Computed values

non-crystalline Si3N4 functionalized with NH2 at 4.3 groups/nm² and NH at 4.3 groups/nm², surface N atom (bonded to 3 Si; 3.6 Å below the adsorbate-free surface's top heavy atom) beside intact adsorbed BuNH2, coverage 0.86 × 10¹⁴ cm⁻²; r2SCAN+rVV10 (remark: one small patch, and a learned potential made the glass; the surface is metastable, as it has a lower form; a bond of the surface opens); smallest bonded N–Si distance 1.74 Å; longest N–Si bond length 1.81 Å